Computed values

formula & space group & system & functional & remark & result \\
\hline
KNO2 & Cm & - & DD-r²SCANH & - & excess of the least direct gap over the band gap by DD-r2SCANH 0.03 eV \\
anti-K2NiF4-type As2Ca4O & - & - & r²SCAN, Reuss's bound at 300 K & - & Reuss bulk modulus at 300 K by r2SCAN 59 GPa \\
CaH6RhYb & F-43m & - & PBEsol & - & volume 10 Å³/atom \\
LiScTe2 & P-3m1 & - & HSE06 & - & calculated least direct gap 2.07 eV \\
cesium hexafluoroaluminate & Fm-3m & - & HSE06 & without LO-TO splitting & top optical phonon 548 cm-1 \\
LuSbTe & P4/nmm & - & r²SCAN+rVV10 & - & share of sunlight that a flat surface absorbs 51 %; plasmonic quality −ε1/ε2 at 633 nm 0.00; reflectance at 633 nm 41 %; transmittance of daylight through a film 10 nm thick 52 %; contrast of the reflectance between polarisations at 633 nm 8 points \\
As2Ga2K2O7 & R-3m & gap: G0W0 & the Bethe-Salpeter equation (on r²SCAN's bands, from G0W0's gap) & - & calculated photon energy of the first bright exciton (counted from G0W0's gap) 5.53 eV \\
P2RaRu2 & I4/mmm & - & r²SCAN & - & net moment 0.0 μB/atom \\